Calculated properties

dissociation of adsorbed cyclo[C(CHCH2)CHCHCHCH] into cyclo[C(CHCH)CHCHCHCH]* and H* on Al/Ru-terminated RuAl(110) by rev-vdW-DF2 (remark: this method missed its lab check) → activation barrier from the adsorbed reactant 0.23 eV
formation of Sc(OH)2(NH2)(H2O) and ScF3(H2O) from HF and Sc(OH)2(NHScF2(H2O))(H2O) in aqueous solution, 1 M undissociated species in pure water, implicit solvent only by LC-ωPBE-D3(BJ)/SMD//B3LYP-D4 (remark: checked against only a few measurements; the continuum hydrates HF too weakly) → Gibbs energy of reaction at 25 °C -114.2 kJ/mol
clean (10-10) surface of wurtzite ZnO, C atom (in C9H21O3Ti; bonded to 3 H and C; C-C 1.51 Å; one of 4 alike) of the adsorbed product of the step Ti(OiPr)4 → Ti(OiPr)3* + OiPr*, areal coverage of 0.75 per square nanometer by r²SCAN+rVV10 (remark: the product may have lower forms) → bond length C-H 1.09 Å, height above the adsorbate-free surface's top heavy atom 3.4 Å
p(2×2) asymmetric-dimer reconstruction of clean Si(100), C atom (in C6H18N3Ti; bonded to 3 H and N; C-N 1.48 Å) of the adsorbed product of the step Ti(NMe2)4 → Ti(NMe2)3* + NMe2*, areal coverage of 0.85 per square nanometer by PBEsol ΔSCF on r²SCAN+rVV10 geometries (remark: its lab check passed, but had no case like this; the product may have lower forms) → core-level C 1s binding energy (from the vacuum level of the adsorbate-free surface, calibrated to one measured line) 291.09 eV
bromine-modified β-Si3N4(10-10), obtained from the clean surface by replacing 3.0 N/nm² with 3 Br apiece, lateral cell area of 1.32 nm² by HSE06//r²SCAN+rVV10 (remark: a rebuilt layer, which a real surface needn't reach; this coverage is unstable against its neighbours, or a lower structure was missed) → shift of the vacuum level from the unmodified surface (against the potential deep in the slab) -0.22 eV
3C-silicon carbide, cobalt substituting for silicon, net magnetization 4 μB (q = -1), 3 μB (q = -2) by HSE06 (remark: the spin is unsure; such values missed their lab check) → relaxation energy (charge -1, from the geometry of charge -2) 0.25 eV, Huang Rhys factor (charge -1, from the geometry of charge -2) 2.8, effective phonon energy (charge -1, along the -1/-2 configuration coordinate) 81 meV, relaxation energy (charge -2, from the geometry of charge -1) 0.25 eV, Huang Rhys factor (charge -2, from the geometry of charge -1) 2.7, effective phonon energy (charge -2, along the -1/-2 configuration coordinate) 81 meV
cubic Y2O3 (space group Ia-3), interstitial O next to interstitial O, charge 0, C1 symmetry, local vibrational mode: the highest of 2, mainly a stretch of O-O by r²SCAN → share of the mode's kinetic energy (on an O 1.47 Å from the defect's O) 0.59, share of the mode's kinetic energy (on the defect's O with the shorter distance to its nearest O) 0.40, angle of the motion from a ⟨111⟩ direction (for the defect's O with the shorter distance to its nearest O) 8 degrees
a-In-Zn-O (cation ratio In:Zn = 1:3), Zn atom (bonded to 4 O; 1.80 Å from the defect) at an O vacancy (charge +2; the missing O was bonded to 4 Zn; nearest metals Zn at 1.8 Å, Zn at 1.9 Å, Zn at 2.0 Å, Zn at 2.1 Å and Zn at 3.0 Å) by LAK on r²SCAN geometries (remark: such values missed their lab check; a learned potential made the glass; the sign means little, as η is near 1) → quadrupole coupling C_Q of ⁶⁷Zn 7.4 MHz
gaseous LaEt2(NH2), name: amidodiethyllanthanum by r²SCAN-D4//ωB97X-D3(BJ) (remark: not checked against measurements) → vertical ionization energy 7.05 eV, adiabatic ionization energy 6.30 eV, adiabatic electron affinity 0.33 eV, anion vertical detachment energy 0.59 eV
cubic magnesium oxide (space group Fm-3m, no. 225), defect pair of nitrogen substituting for oxygen and nitrogen substituting for oxygen, charge +3, spin 1/2, about C2v symmetry, nucleus: N with 1 N at 1.19 Å and 6 Mg at 2.17 to 2.54 Å, part of the defect and with the most spin by HSE06 → isotropic ¹⁴N hyperfine coupling a 8.50 MHz, axial ¹⁴N hyperfine coupling b (A∥ = a + 2b) 26.5 MHz, quadrupole coupling eQVzz/h of ¹⁴N 3.73 MHz, field-gradient asymmetry η 0.21, net spin on the atom (in its Voronoi cell) 0.454 electrons, net s spin on the atom (in its PAW sphere) 0.008 electrons
a-In–Ga–Zn–O with cation ratio In:Ga:Zn = 2:3:1, O atom (bonded to 2 In and 2 Ga; 3.38 Å from the defect) at an O vacancy holding one H (charge -1; as H on metal; the missing O was bonded to 1 In, 1 Ga and 2 Zn; nearest metals Zn at 1.8 Å, Zn at 1.9 Å, Ga at 2.1 Å, In at 2.4 Å and In at 3.4 Å) by r²SCAN (remark: such values missed their lab check; a learned potential made the glass; metals trap two of the electrons, and in HSE06 such forms are almost never as stable as charge +1; the sign means little, as η is near 1) → quadrupole coupling C_Q of ¹⁷O 2.22 MHz, field-gradient asymmetry η 0.95
monolayer of SnS-type PbGeTe2 whose upper sublayer holds Ge and Te and whose lower sublayer holds Pb and Te, structure relaxed starting from a polar configuration by r²SCAN (remark: not checked against measurements) → lattice constant along the armchair axis 4.750 Å, lattice constant along the zigzag axis 4.386 Å, thickness between its outer atomic planes 2.98 Å, polar displacement of the metals along the armchair axis 0.370 Å, in-plane 2D polarization 295 pC/m, electrostatic potential step (vacuum above minus below) -0.725 V
anion-substituted WZ AlN ([As] = 2.08% of anions), σ = 0, Al48N47As supercell by r²SCAN (remark: the same calculation in r2SCAN+rVV10 missed its lab check) → electromechanical coupling kt² 6.5 %
wurtzite Al0.75Sc0.25N with Hf on 4.17% of the cation sites and C on 4.17% of the anion sites, stress-free, one quasi-random Al34Sc12Hf2C2N46 cell, lowest unconstrained path found for polarization reversal in 48 formula units by HSE06 on r²SCAN+rVV10 geometries (remark: not checked against measurements) → switching barrier 58.4 meV per formula unit
adsorbate-free InN(10-10), reaction Ga(CH3)3(g) → Ga(CH3)2* + CH3* (dissociative adsorption; Ga(CH3)2 goes to the N atom and CH3 to the In atom) at two top atoms that face each other across a trough (bare In and bare N), 1.61 nm² slab cell by rev-vdW-DF2//r²SCAN+rVV10 (remark: r2SCAN+rVV10 missed its lab check on barriers) → activation barrier (from the adsorbed state) 0.02 eV, transition-state energy (relative to the separated reactants) -1.51 eV, reverse barrier 0.31 eV
2H-tungsten diselenide, defect pair of phosphorus substituting for selenium and niobium substituting for tungsten, 2H phase, experimental lattice parameters, 0 charge state, Cs symmetry by RPBE → mean distance from P to 2 W neighbours (for the defect's P) 2.388 Å
tetragonal PbTiO3 (space group P4mm), Pd on Ti's site by DD-RSH-CAM → zero phonon line (hole capture at charge -3) 2.12 eV, relaxation energy (hole capture at charge -3) 1.26 eV, mean phonon energy (hole capture at charge -3) 46 meV, classical barrier to nonradiative capture (hole capture at charge -3) 0.15 eV, emission peak if radiative (hole capture at charge -3) 0.86 eV, emission width at 300 K (hole capture at charge -3) 0.67 eV
aqueous oxidation of the Ge-Si bond in Ge(OH)3-SiH3, a cluster model of SiGe, by peracetic acid with HF, 3 additional explicit water molecules, 1 M preassociated etchant, stepwise oxidation by PBE0-D3(BJ)/SMD//B3LYP-D4 (remark: this method missed its lab check) → Gibbs energy of the ninth transition state relative to the separated reactants (Ge-O forms, O-O breaks and 3 H transfers, 25 °C) 31.6 kJ/mol, Gibbs energy of the product complex relative to the separated reactants (25 °C) -430.8 kJ/mol
reaction Ni(acac)2(g) + SiH4(g) → NiSi(s) + 2 Hacac(g) + H2(g), Hacac: acetylacetone (enol), acac: acetylacetonate by ωB97M(2) with measured sublimation enthalpies and rev-vdW-DF2's formation energy of the solid (remark: the same calculation in ωB97M-V missed its lab check) → reaction enthalpy at 298 K -1.12 eV
cubic tantalum (space group Im-3m, no. 229), one phosphorus atom captured by a single vacancy, relative to the vacancy-free host, P adjacent to 14 Ta, PH3 as P source and H2 as by-product by RPBE on rescaled r²SCAN geometries (remark: not checked against measurements) → solution energy (without zero-point energy) -0.20 eV, solution energy (with zero-point energy from r2SCAN) -0.40 eV
amorphous In-Ga-Zn oxide (In:Ga:Zn = 4:1:1), In atom (bonded to 6 O; to 7 O without the defect; 3.49 Å from the defect) at interstitial H (charge -1; as H on metal; nearest metals In at 1.9 Å, In at 2.0 Å, In at 2.7 Å, In at 2.9 Å and In at 3.5 Å) by LAK on r²SCAN geometries (remark: such values missed their lab check, which had only other elements; a learned potential made the glass; usually not the lowest form at this charge) → quadrupole coupling C_Q of ¹¹⁵In -235 MHz
monoclinic Al7BN8 (space group Cm, no. 8), potassium substituting for boron, ordered phase of the alloy by HSE06 (remark: a charge may not be stable; a further charge may be stable) → highest stable charge 4 e
transition state for B diffusion into Cu(100), 1.7 B/nm², most stable subsurface site at depth ≤ 2.15 Å ↔ most stable site at depth 2.15–4.3 Å by rev-vdW-DF2 (remark: a whole plane shifted sideways, so it may depend on the slab's size) → height of B above the clean surface's top atoms -2.27 Å, distance from B to the nearest Cu 1.89 Å, Bader charge of B -0.13 e
gaseous GeFBr, name: bromofluorogermylene by binary-encounter-Bethe (BEB) theory on G0W0 levels//ωB97X-D3(BJ) (remark: not checked against measurements) → total electron-impact ionization cross section at 100 eV 8.23 Å², total electron-impact ionization cross section at 200 eV 6.43 Å², total electron-impact ionization cross section at 500 eV 3.75 Å², total electron-impact ionization cross section at 1000 eV 2.27 Å²
reaction Ir(MeCp)(cod)* → Ir(MeCp)* + cod* on Ir(100), cod: 1,5-cyclooctadiene by harmonic transition-state theory on r²SCAN+rVV10//rev-vdW-DF2 (remark: the same calculation in rev-vdW-DF2 missed its lab check on barriers; the path may rise further; only an estimate, as no saddle converged) → log10 of the forward rate constant in s⁻¹ (200 °C) -1.3, log10 of the forward rate constant in s⁻¹ (300 °C) 1.3, log10 of the forward rate constant in s⁻¹ (400 °C) 3.1, log10 of the backward rate constant in s⁻¹ (300 °C, per site at unit coverages) -32.9, log10 of the reaction probability per collision from the gas (300 °C) 0.0
gaseous Co(OC6H5)Cp by ωB97M-V//ωB97X-D3(BJ) (remark: a ground state's spin is unsure) → ground-state spin multiplicity 4
an N dangling bond (backed by three Ga) near the interface of Al2SiO5 on GaN(0001), 1.1 Å into the GaN from interface 2, the N face, (000-1), of GaN against Al2SiO5, total charge +1, reaction: among the atoms of N-H + H on an anion, a step that breaks N-H and O-H and forms N-H and O-H by r²SCAN (remark: one path at one site in one model; a more direct path may be much lower; not checked against measurements) → energy of the transition state relative to the neutral dangling bond alone, H2 in the gas and a hole at the valence edge of GaN -1.85 eV
SiHCl2(a) → SiCl2(a) + H(a) on the Rh(100) facet by harmonic transition-state theory on rev-vdW-DF2 (remark: this method missed its lab check on barriers; the saddle is mainly another motion than the bond's breaking) → log10 of the forward rate constant in s⁻¹ (200 °C) 11.3, log10 of the forward rate constant in s⁻¹ (300 °C) 11.5, log10 of the forward rate constant in s⁻¹ (400 °C) 11.6, log10 of the backward rate constant in s⁻¹ (300 °C, per site at unit coverages) 4.3
α-In2Se3-type Ga2SSe2 monolayer ordered Se-Ga-S-Ga-Se upward, uniform polarization switching, lattice not relaxed along the path by PBEsol (remark: not checked against measurements) → switching barrier 71.47 meV per 5-atom cell
cubic aluminum phosphide (space group F-43m, no. 216), cleavage fracture on (111) planes, interlayer spacing 2.37 Å at the cut, Al termination on one face and P on the other by PBEsol on rescaled r²SCAN geometries (remark: not checked against measurements; may depend on the slab's thickness) → relaxed work of separation (both faces together, in the 1×1 cell) 3.56 J/m², rigid work of separation (both faces together, unrelaxed) 3.64 J/m²
α-Al2O3 (space group R-3c), Zr on Al's site next to interstitial H, charge -2, spin 1, about C3 symmetry, nucleus: Zr with 1 H at 1.78 Å and 6 O at 2.15 to 2.26 Å, part of the defect and with the most spin by PBEsol on HSE06 geometries (remark: not a gapped ground state in this method) → net spin on the atom (in its Voronoi cell) 1.063 electrons
W (space group Im-3m), randomly placed F atoms on W sites, 12.0 per 100 lattice sites by PBEsol (remark: the lattice partly rebuilt itself on relaxing) → density 17.8 g/cm³, volume change from the perfect crystal with as many sites (uncertain by 0.5 points or more) -1.4 %